Computed values

At the r2SCAN+rVV10 level, Sc-doped wurtzite AlN with Sc on 16.7% of cation sites, confined to alternate (0001) planes (stress-free, Al40Sc8N48 cell) shows a mean atomic charge of Al from Bader analysis of 2.50 e, a mean atomic charge of Sc from Bader analysis of 1.88 e and a mean atomic charge of N from Bader analysis of -2.39 e.

According to scalar-relativistic r2SCAN, a two-atom system of uncharged Tc and Lu in free space (lowest electronic state found) has a highest occupied orbital eigenvalue ε_H at 0.8 Å of -5.89 eV, a highest occupied orbital eigenvalue ε_H at 0.9 Å of -5.17 eV, a highest occupied orbital eigenvalue ε_H at 1 Å of -4.65 eV, a highest occupied orbital eigenvalue ε_H at 1.1 Å of -4.31 eV, a highest occupied orbital eigenvalue ε_H at 1.2 Å of -4.11 eV and a highest occupied orbital eigenvalue ε_H at 1.3 Å of -4.02 eV.

According to HSE06 (relaxed in HSE06) + transition-state theory with r2SCAN prefactors, H_i defect in amorphous In-Ga-Zn oxide, cation ratio In:Ga:Zn = 2:3:1 (mean over samples) (remark: a learned potential made the glass; the activation energy is too high, to judge by measurements) has a log10 of the effective defect diffusivity in cm²/s at 100 °C, Fermi level at the conduction band minimum, including trapping at charge -1 of -19.8, a log10 of the effective defect diffusivity in cm²/s at 200 °C, Fermi level at the conduction band minimum, including trapping at charge -1 of -16.0, a log10 of the effective defect diffusivity in cm²/s at 300 °C, Fermi level at the conduction band minimum, including trapping at charge -1 of -13.5 and a log10 of the effective defect diffusivity in cm²/s at 400 °C, Fermi level at the conduction band minimum, including trapping at charge -1 of -11.7.

According to transition-state theory on ωB97M-V//PBE0-D3(BJ), the gas-phase reaction TiH4 + NH3 → TiH3(NH2) + H2 (remark: not checked against measurements; the reactants first form a complex; the barrier from the reactants' complex may be much higher) has a base-10 logarithm of the per-molecule reaction rate in s⁻¹ at 200 °C and p(co-reactant) = 100 Pa of 6.4, a base-10 logarithm of the per-molecule reaction rate in s⁻¹ at 300 °C and p(co-reactant) = 100 Pa of 6.0 and a base-10 logarithm of the per-molecule reaction rate in s⁻¹ at 400 °C and p(co-reactant) = 100 Pa of 5.7.

At the DFT (r2SCAN) level, an O atom (bonded to 1 In, 1 Ga and 1 Zn; 3.97 Å from the defect) at an O vacancy holding one H (charge -1; as H on metal; the missing O was bonded to 2 In and 1 Zn; nearest metals In at 1.8 Å, In at 1.8 Å, Zn at 2.0 Å, Ga at 3.0 Å and Ga at 3.4 Å) in a-InGaZnO4 model prepared by cooling at 3 K/ps (remark: not checked against measurements; a learned potential made the glass; metals trap two of the electrons, and in HSE06 such forms are almost never as stable as charge +1; without the cell's charged background, about 0.2 eV higher per unit of positive charge; with the core hole its sign may differ) shows an O 1s BE shift (initial state only) vs. mean O BE of the defect-free film of -0.40 eV and an initial-state chemical shift of the O 1s XPS binding energy from the same atom's defect-free value of -0.06 eV.

According to TASK, near-interface oxygen vacancy in a-Al2O3/a-SiO2 (2.1 Å into the amorphous Al2O3 from interface 1, at a site bonded to 3 Al) (remark: one site in one model; shallow levels aren't counted; a lower structure may be missing) has a stable charge state at the a-Al2O3 VBM of 2 e and a defect charge state with the Fermi level at the conduction band edge of amorphous Al2O3 of 0.00 e.

According to r2SCAN+rVV10, a pair of identically oriented H-MoTe2 monolayers gliding over each other from AbA BcB to AbA CaC stacking (sites lettered from the bottom, anions in capitals) has an in-plane lattice constant held at the single-layer value of 3.536 Å.

According to HSE06 on r2SCAN+rVV10 geometries, polar orthorhombic (Pca21) HfO2 with Gd on 6.25% of the cation sites, Sc on 6.25% of the cation sites and compensating vacancies on 3.12% of the O sites (stress-free, one quasi-random Hf28Gd2Sc2O62 cell) (remark: not checked against measurements; 4f levels left out) has a theoretical band gap (counting any defect levels) of 5.14 eV.